Computed values

r²SCAN on HSE06 geometries predicts that Zr$_{\mathrm{Hf}}$–N$_{\mathrm{i}}$ in monoclinic HfO$_2$ (defect charge 0, electron spin 1/2, point symmetry ~C1) (remark: this charge is never the stable one) has a total hafnium spin population of -0.01 electrons, a total nitrogen spin population of 0.68 electrons, a total oxygen spin population of 0.33 electrons and a total zirconium spin population of 0.01 electrons.